[DFT-r2SCAN] ordered SrSn0.25Si0.75 in No. 25: nearest neighbours (Si–Si) = 2.54 Å, nearest neighbours (Sn–Si) = 2.70 Å, nearest neighbours (Sr–Si) = 3.29 Å, nearest neighbours (Sr–Sn) = 3.33 Å